Calculated properties

When ZrHfO4 [P21] (on the lattice of ZrTiO4) is calculated with DFT (LDA), the mean distance to the nearest neighbour is 2.011 Å and the mean distance from the Hf site to its 7 nearest neighbours is 2.076 Å.
When Bi₂S₃ (bismuth sulfide) [Pnma] (+2% axial strain along [010] at fixed cross-section) is calculated with PBE+D3(BJ), the mean distance to the nearest neighbour is 2.688 Å, the shortest distance from Bi to its first shell of neighbours is 2.632 Å and the longest distance from Bi to its first shell of neighbours is 3.292 Å.
When BeTeO₄ [I4̄] (shear strain of +1.8% between the [100] and [001] directions) is calculated with DFT (r2SCAN), the mean distance to the nearest neighbour is 1.655 Å, the shortest distance from Te to its first shell of neighbours is 1.816 Å and the longest distance from Te to its first shell of neighbours is 1.816 Å.
When Ti2Pd3AlBr2 [I-4m2] (on the lattice of Ti2Pd3AlI2) is calculated with PBE+D3(BJ), the mean distance to the nearest neighbour is 2.682 Å and the mean distance from the Br site to its 4 nearest neighbours is 2.817 Å.
We ran DFT (r2SCAN) on Ta₃Ge₄Si₂ [C222] (+2% axial strain along [001] at fixed cross-section) and found that its mean distance to the nearest neighbour is 2.638 Å, its shortest distance from Ta to its first shell of neighbours is 2.651 Å and its longest distance from Ta to its first shell of neighbours is 2.900 Å.
When NbMoCSi [P3m1] (lattice parameters set to WMoCSi values) is calculated with DFT-PBEsol, the mean distance to the nearest neighbour is 2.257 Å and the mean distance from the Nb site to its 3 nearest neighbours is 2.228 Å.
We ran DFT-PBEsol on HgSbSe₂ [R3̄m] (lattice parameters set to NaSbSe₂ values) and found that its mean distance to the nearest neighbour is 2.918 Å and its mean distance from the Hg site to its 6 nearest neighbours is 2.983 Å.
We ran PBE+D3(BJ) on BiVC₂ [P6₃mc] ((0001) plane strained biaxially by +2.4%, remaining dimensions unchanged) and found that its mean distance to the nearest neighbour is 2.034 Å, its shortest distance from C to its first shell of neighbours is 1.913 Å and its longest distance from C to its first shell of neighbours is 2.004 Å.
We ran DFT-PBEsol on a 2D sheet of GeSnS₂Se₂ and found that its mean distance to the nearest neighbour is 2.510 Å, its height between the outermost atoms is 3.191 Å, its lattice constant a is 3.601 Å, its lattice constant b is 6.245 Å and its mean distance from the Ge site to its 6 nearest neighbours is 2.495 Å.
When InAlCdO4 [R3m] (on the lattice of InAlZnO4) is calculated with DFT-PBEsol, the mean distance to the nearest neighbour is 1.924 Å and the mean distance from the Cd site to its 4 nearest neighbours is 2.084 Å.
We ran DFT-PBE on a 2D sheet of Sc₂Te₃ (scandium(III) telluride) (-2% uniaxial strain along the shortest lattice vector) and found that its mean distance to the nearest neighbour is 2.879 Å, its height between the outermost atoms is 6.960 Å, its shortest distance from Te to its first shell of neighbours is 2.837 Å, its longest distance from Te to its first shell of neighbours is 3.079 Å and its transverse strain in the plane is 0.435 %.
We ran DFT-PBE on Cd₈SSe₄Te₃ [P3m1] ((0001) plane strained biaxially by +1%, remaining dimensions unchanged) and found that its mean distance to the nearest neighbour is 2.722 Å, its shortest distance from Cd to its first shell of neighbours is 2.580 Å and its longest distance from Cd to its first shell of neighbours is 2.884 Å.
When LaTaO₄ (lanthanum tantalate) [P2/c] (lattice parameters set to YTaO₄ values) is calculated with DFT-PBE, the mean distance to the nearest neighbour is 1.971 Å and the mean distance from the La site to its 8 nearest neighbours is 2.412 Å.
When anatase TiO2 [I41/amd] (+1.5% shear strain between [110] and [001]) is calculated with DFT-PBEsol, the mean distance to the nearest neighbour is 1.929 Å, the shortest distance from O to its first shell of neighbours is 1.929 Å and the longest distance from O to its first shell of neighbours is 1.985 Å.
We ran DFT-PBE on argutite (germanium dioxide) ((001) plane strained biaxially by +1.5%, remaining dimensions unchanged) and found that its mean distance to the nearest neighbour is 1.906 Å, its shortest distance from Ge to its first shell of neighbours is 1.906 Å and its longest distance from Ge to its first shell of neighbours is 1.987 Å.
We ran DFT-PBE on Ni₂SiAs [Pmn2₁] (lattice parameters set to Ni₂GaAs values) and found that its mean distance to the nearest neighbour is 2.361 Å and its mean distance from the Si site to its 8 nearest neighbours is 2.513 Å.
When AlNbO₄ (aluminum niobate) [Pnc2] ((100) plane strained biaxially by -2.25%, remaining dimensions unchanged) is calculated with DFT-PBEsol, the mean distance to the nearest neighbour is 1.858 Å, the shortest distance from Al to its first shell of neighbours is 1.822 Å and the longest distance from Al to its first shell of neighbours is 1.971 Å.
We ran DFT-PBEsol on BeZnS₂ [R3m] ((0001) plane strained biaxially by +3%, remaining dimensions unchanged) and found that its mean distance to the nearest neighbour is 2.184 Å, its shortest distance from Zn to its first shell of neighbours is 2.310 Å and its longest distance from Zn to its first shell of neighbours is 2.332 Å.
When In₃GaSe₄ [P3m1] (-1.5% axial strain along [11̄00] at fixed cross-section) is calculated with PBE+D3(BJ), the mean distance to the nearest neighbour is 2.605 Å, the shortest distance from In to its first shell of neighbours is 2.623 Å and the longest distance from In to its first shell of neighbours is 2.785 Å.
When Fe₆CoPd [Amm2] (lattice parameters set to Fe₆CoNi values) is calculated with DFT-PBEsol, the mean distance to the nearest neighbour is 2.401 Å and the mean distance from the Pd site to its 8 nearest neighbours is 2.458 Å.
We ran DFT-PBE on GeSi₂ [I4̄m2] (+2% axial strain along [001] at fixed cross-section) and found that its mean distance to the nearest neighbour is 2.413 Å, its shortest distance from Si to its first shell of neighbours is 2.396 Å and its longest distance from Si to its first shell of neighbours is 2.435 Å.
When Sr3HfMn2O9 [P4mm] (-2.25% biaxial strain in the (001) plane, other dimensions held) is calculated with DFT (r2SCAN), the mean distance to the nearest neighbour is 2.040 Å, the shortest distance from Sr to its first shell of neighbours is 2.607 Å and the longest distance from Sr to its first shell of neighbours is 2.978 Å.
We ran DFT (LDA) on ZrHfSiGe [Pmm2] (lattice parameters set to ZrVSiGe values) and found that its mean distance to the nearest neighbour is 2.557 Å and its mean distance from the Hf site to its 6 nearest neighbours is 2.625 Å.
We ran DFT-PBEsol on Hf₃ZrC₄ [Cmmm] (+3% axial strain along [100] at fixed cross-section) and found that its mean distance to the nearest neighbour is 2.308 Å, its shortest distance from Hf to its first shell of neighbours is 2.300 Å and its longest distance from Hf to its first shell of neighbours is 2.346 Å.